{"formula": "GaAl3P3As", "sg": "Cm", "case": "-1% biaxial strain in the (001) plane", "xc": "PBEsol+D3(BJ)", "hole conductivity effective mass (directional harmonic mean) [mₑ]": 0.272}
{"formula": "Bi2NaNbO6", "sg": "No. 99", "xc": "DFT-LDA", "hole conductivity effective mass (directional harmonic mean) [mₑ]": 1.047}
{"formula": "ordered Ge0.5Si0.5O2", "sg": "No. 187", "case": "in the HfSiO4 lattice", "xc": "GGA-PBEsol", "remark": "doubtful", "hole conductivity effective mass (directional harmonic mean) [mₑ]": 2.001}
{"formula": "Pb7SSe3Te3", "sg": "No. 8", "xc": "r²SCAN", "hole conductivity effective mass (directional harmonic mean) [mₑ]": 0.168}
{"formula": "Al2CdSe2Te2", "sg": "No. 5", "case": "-1.5% (001) biaxial strain", "xc": "PW91", "hole conductivity effective mass (directional harmonic mean) [mₑ]": 0.312}
{"formula": "GeO6Sr2Ti", "sg": "No. 225", "xc": "DFT-LDA", "remark": "doubtful", "hole conductivity effective mass (directional harmonic mean) [mₑ]": 1.079}
{"formula": "AlF4Tl", "sg": "No. 140", "case": "+1.5% (110) biaxial strain, out-of-plane dimension fixed", "xc": "GGA-PBEsol", "remark": "doubtful", "hole conductivity effective mass (directional harmonic mean) [mₑ]": 1.284}
{"formula": "ordered Hf0.5Ti0.5O2", "sg": "No. 11", "case": "-1.2% (010) biaxial strain", "xc": "GGA-PBE", "remark": "doubtful", "hole conductivity effective mass (directional harmonic mean) [mₑ]": 1.811}
{"formula": "O6Si2Sn", "sg": "No. 21", "xc": "mBJ", "remark": "doubtful", "hole conductivity effective mass (directional harmonic mean) [mₑ]": 2.748}
{"formula": "Rb2O6BrCl", "sg": "Cm", "case": "on the lattice of Cs2O6BrCl", "xc": "GGA-PBE", "remark": "doubtful", "hole conductivity effective mass (directional harmonic mean) [mₑ]": 5.744}
{"formula": "TiZrO4", "sg": "R-3m", "xc": "GGA-PBEsol", "hole conductivity effective mass (directional harmonic mean) [mₑ]": 0.714}
{"formula": "TiSi5N8", "sg": "I-4", "xc": "GFN1-xTB (tight binding)", "remark": "doubtful", "hole conductivity effective mass (directional harmonic mean) [mₑ]": 2.778}
{"formula": "CdSnO2", "sg": "P4/nmm", "case": "at 1 GPa", "xc": "optB88-vdW", "hole conductivity effective mass (directional harmonic mean) [mₑ]": 0.851}
{"formula": "Ba4InNbO8", "sg": "No. 12", "xc": "r²SCAN", "remark": "doubtful", "hole conductivity effective mass (directional harmonic mean) [mₑ]": 1.804}
{"formula": "Al3BN4", "sg": "No. 215", "case": "+3.6% (001) biaxial strain", "xc": "GGA-PBE", "hole conductivity effective mass (directional harmonic mean) [mₑ]": 0.765}
{"formula": "MgZnSe2", "sg": "P-4m2", "case": "+1% biaxial strain in the (100) plane", "xc": "GGA-PBE", "hole conductivity effective mass (directional harmonic mean) [mₑ]": 0.349, "strain energy per atom [meV/atom]": 1.385, "average in-plane stress (σ_xx + σ_yy)/2 (tensile > 0) [GPa]": 0.925}
{"formula": "CdMgO4Zn2", "sg": "No. 25", "xc": "r²SCAN", "remark": "doubtful", "hole conductivity effective mass (directional harmonic mean) [mₑ]": 0.746}
{"formula": "n = 2 Ruddlesden–Popper O7Sr3Ti2", "case": "ε_[110] = -1.6%, uniaxial", "xc": "LAK", "hole conductivity effective mass (directional harmonic mean) [mₑ]": 1.453}
{"formula": "BaSrHf2O6", "sg": "Fm-3m", "xc": "GGA-PBEsol", "hole conductivity effective mass (directional harmonic mean) [mₑ]": 1.176}
{"formula": "Ta3SbO10", "sg": "Pmm2", "xc": "PBE+U", "hole conductivity effective mass (directional harmonic mean) [mₑ]": 2.033}
{"formula": "HfO8SiSnTi", "sg": "No. 47", "xc": "AM05", "hole conductivity effective mass (directional harmonic mean) [mₑ]": 2.196}
{"formula": "AuCs3S", "sg": "No. 194", "xc": "r²SCAN", "hole conductivity effective mass (directional harmonic mean) [mₑ]": 3.538}
{"formula": "BaF2GeI2", "sg": "No. 166", "xc": "rev-vdW-DF2", "remark": "doubtful", "hole conductivity effective mass (directional harmonic mean) [mₑ]": 1.870}
{"formula": "ordered In0.5Al1.5O3", "sg": "No. 8", "case": "-2.25% (100) biaxial strain", "xc": "WC", "hole conductivity effective mass (directional harmonic mean) [mₑ]": 3.073}
{"formula": "MoSeTe", "sg": "No. 186", "xc": "rev-vdW-DF2", "hole conductivity effective mass (directional harmonic mean) [mₑ]": 1.159, "isotropic shear modulus μ (Hill approximation) [GPa]": 33.69, "E_Hill [GPa]": 81.22, "single-crystal elastic constant C11 [GPa]": 149.8, "single-crystal elastic constant C12 [GPa]": 35.51}
{"formula": "Zn2SnGeO6", "sg": "R3", "case": "+2.25% biaxial strain in the (0001) plane, other dimensions held", "xc": "GGA-PBEsol", "hole conductivity effective mass (directional harmonic mean) [mₑ]": 2.696}
{"formula": "trigonal LiNbO3", "xc": "WC", "remark": "doubtful", "hole conductivity effective mass (directional harmonic mean) [mₑ]": 1.902}
{"formula": "Li2NbO6Ta", "sg": "No. 146", "case": "in the Li2NbBiO6 lattice", "xc": "GGA-PBE", "remark": "doubtful", "hole conductivity effective mass (directional harmonic mean) [mₑ]": 2.453}
{"formula": "zinc-blende CSi", "xc": "RPBE", "hole conductivity effective mass (directional harmonic mean) [mₑ]": 0.492, "experiment": "hole mass = 0.45 m_e (3C)"}
{"formula": "PbSe2Te2Zn3", "sg": "No. 8", "xc": "GLLB-SC", "hole conductivity effective mass (directional harmonic mean) [mₑ]": 0.574}
{"formula": "AgCl3Li2", "sg": "No. 71", "case": "+0.8% (100) biaxial strain", "xc": "GGA-PBEsol", "hole conductivity effective mass (directional harmonic mean) [mₑ]": 1.326, "strain energy per atom [meV/atom]": 0.406, "average in-plane stress (σ_xx + σ_yy)/2 (tensile > 0) [GPa]": 0.544}
{"formula": "ordered GeS0.5Se0.5", "sg": "No. 31", "case": "+0.8% (010) biaxial strain", "xc": "DFT-LDA", "hole conductivity effective mass (directional harmonic mean) [mₑ]": 0.346}